At the PBEsol+DMFT level, Sc3CoIn2 (space group P4/mmm, tetragonal) ((110) biaxial strain, ε∥ = +2.4%, ε⊥ = 0) shows a largest lasting moment of a d shell in the paramagnet of 0.515 μB, a largest instantaneous moment of a d shell of 1.496 μB and a mass enhancement of the quasiparticles of 1.328. According to r2SCAN meta-GGA, ordered PtAl0.25Ga0.75Ge (space group P-43m, cubic) (+2% uniaxial deformation along [001], cell otherwise fixed) has a lowest optical phonon at the zone centre (negative if imaginary) of 81.15 cm⁻¹. At the GFN1-xTB (tight binding) level, SnGeSi4 (space group P3m1, trigonal) shows an elastic constant C44 of 29.62 GPa, a Poisson's ratio (Hill average) of 0.302, a Vickers hardness (empirical estimate) of 5.077 GPa, a longitudinal speed of sound in a polycrystal of 5.809 km/s, a transverse speed of sound in a polycrystal of 3.092 km/s and an elastic Debye temperature of 357.1 K. At the r2SCAN meta-GGA level, CdBi3N (space group Pm-3m) shows a volume of 24.6 Å³/atom. According to HSE06 hybrid DFT, Ni2Al (space group Cmc21) (at 10 GPa) has a volume of 11.1 Å³/atom. At the DFT (PBEsol) level, Sc3Sb2Te (space group Immm, orthorhombic) (remark: doubtful: it relaxed to a cell whose proportions differ from the given one's by over 8%) shows a density of states within about 0.4 eV of the Fermi level of 0.428 states/eV per atom. At the r2SCAN meta-GGA level, CsK3Au2Bi2 (space group Pm) (remark: doubtful) shows a static dielectric constant of 13.7. At the MACE-MPA-0 (machine-learned potential) level, A15 V3Au (space group Pm-3n) (+2.4% biaxial strain in the (001) plane) shows a lowest optical phonon at the zone centre (negative if imaginary) of 68.90 cm⁻¹. At the r2SCAN meta-GGA level, Zr2N2Te (space group P63/mmc) (+2% biaxial strain in the (0001) plane) shows a lowest optical phonon at the zone centre (negative if imaginary) of 68.02 cm⁻¹. According to r²SCAN+SOC, TaPt (space group Cmcm, orthorhombic) (under biaxial strain of -3% in the (010) plane) has a volume of 16.0 Å³/atom. At the r2SCAN meta-GGA level, K2BaTa2O7 (space group I4/mmm, tetragonal) (8 GPa) shows a volume of 13.8 Å³/atom. According to DFT (PBEsol), HgAlAsSe (space group R3m, rhombohedral) (remark: doubtful: the gap is so narrow that the bands may be inverted) has a hole mass (harmonic mean over directions) of 0.067 m_e. At the DFT (PBEsol) level, CaAuZn2Si (space group I4mm, tetragonal) (-3.6% uniaxial deformation along [100], cell otherwise fixed) (remark: without LO-TO splitting) shows a highest zone-center phonon frequency of 361 cm-1. According to r2SCAN meta-GGA, ZrSn2SiO8 (space group Cmm2, orthorhombic) has a volume of 11.2 Å³/atom. At the r2SCAN meta-GGA level, delafossite AgAlO2 (space group R-3m, rhombohedral) ((0001) biaxial strain, ε∥ = +1.6%, ε⊥ = 0) shows a computed smallest direct gap of 3.382 eV. At the r2SCAN meta-GGA level, Mg6SSe5 (space group C2/m, monoclinic) shows a lowest optical phonon at the zone centre (negative if imaginary) of 107.6 cm⁻¹, a mean lattice thermal conductivity at 300 K of 5.312 W/(m K) and a mean lattice thermal conductivity at 300 K with a single isotope of each element of 5.388 W/(m K). According to r2SCAN meta-GGA, FeB-type HfSi has a density of states within about 0.2 eV of the Fermi level of 0.204 states/eV per atom and an energy relative to the Cmcm structure of -3.84 meV/atom. At the HSE06 hybrid DFT level, CdSnSe2 (space group P4/mmm, tetragonal) shows a volume of 25.0 Å³/atom. At the r2SCAN meta-GGA level, SrAl2Te4 (space group I422, tetragonal) shows a shear modulus (Hill average) of 16.22 GPa, a Young's modulus (Hill average) of 40.47 GPa, an elastic constant C11 of 36.46 GPa, an elastic constant C12 of 20.26 GPa and an elastic constant C13 of 15.15 GPa. According to r2SCAN meta-GGA, Zr2InS (space group R3m, rhombohedral) has a formation energy of -1.05 eV/atom. According to r²SCAN+rVV10, CaFeOS (space group P21, monoclinic) has a net magnetic moment of 0.00 μB/atom. At the r²SCAN+D4 level, ordered CdS0.25Se0.5Te0.25 (space group P-4m2, tetragonal) shows a volume of 29.1 Å³/atom. According to MACE-MPA-0 (machine-learned potential), AuAsTe4 (space group C2/m, monoclinic) has a lowest optical phonon at the zone centre (negative if imaginary) of -27.94 cm⁻¹. According to rev-vdW-DF2, ordered Ba0.5Sr2.5MgAg2 (space group I4/mmm, tetragonal) has a density of states within about 0.4 eV of the Fermi level of 0.753 states/eV per atom. According to r²SCAN+D3(BJ)-ATM, InTaSe4 (space group P2/c, monoclinic) has a volume of 24.6 Å³/atom. At the DFT (PBEsol) level, Sc3Co6In2Ga (space group C2/m, monoclinic) shows a density of states within about 0.4 eV of the Fermi level of 0.480 states/eV per atom, a shear modulus (Hill average) of 71.86 GPa, a Young's modulus (Hill average) of 186.0 GPa, a Poisson's ratio (Hill average) of 0.294, a longitudinal speed of sound in a polycrystal of 5.587 km/s and a transverse speed of sound in a polycrystal of 3.016 km/s. According to vdW-DF3-opt2, kesterite Cu2ZnGeTe4 (uniaxial [100] strain of +2%) (remark: without LO-TO splitting) has a highest zone-center phonon frequency of 207 cm-1. At the r2SCAN meta-GGA level, MoFe2AlN (space group P4/mmm, tetragonal) shows a formation energy of -0.23 eV/atom. According to DFT (PBEsol), AuBiOS (space group Cmme, orthorhombic) has a density of states within about 0.2 eV of the Fermi level of 0.045 states/eV per atom, a shear modulus (Hill average) of 28.40 GPa, a Young's modulus (Hill average) of 77.14 GPa, a Poisson's ratio (Hill average) of 0.358, a longitudinal speed of sound in a polycrystal of 3.499 km/s and a transverse speed of sound in a polycrystal of 1.645 km/s. At the HSEsol+SOC level, Zn2InHgAl2 (space group P4mm, tetragonal) (remark: doubtful) shows a density of states within about 0.4 eV of the Fermi level of 0.281 states/eV per atom. At the TASK level, H4SnP2F2 (space group C2/m, monoclinic) (under biaxial strain of -1% in the (001) plane) shows a computed smallest direct gap of 2.619 eV. At the PET-OMat-S (machine-learned potential) level, Pb3S2Se (space group C2/c, monoclinic) (under biaxial strain of -1.6% in the (001) plane) shows an energy relative to the unstrained cell of 2.810 meV/atom and a mean in-plane stress, positive in tension of -1.018 GPa.